Simulation summary

fluorite-type CoSi2 (space group Fm-3m) (+1% uniaxial strain along [111]) was studied in GFN1-xTB (tight binding), where its energy relative to the unstrained cell equals 0.565 meV/atom and its uniaxial stress, positive in tension equals 1.364 GPa.
anti-CdCl2-type Cs2O (+1.2% biaxial strain in the (0001) plane) was studied in PBEsol+D3(BJ), where its energy relative to the unstrained cell equals 0.681 meV/atom and its mean in-plane stress, positive in tension equals 0.336 GPa.